DFT results

Calculations on a MIM capacitor stack with an amorphous Al2O3 dielectric and TiN(001) electrodes (interface (2)) with r2SCAN meta-GGA (remark: one small model of the interface) yield an areal density of N-Al bonds from electrode to oxide of 6.0 per nm², a mean length of N-Al bonds from electrode to oxide of 2.03 Å, an areal density of Ti-O bonds from electrode to oxide of 10.3 per nm² and a mean length of Ti-O bonds from electrode to oxide of 2.15 Å.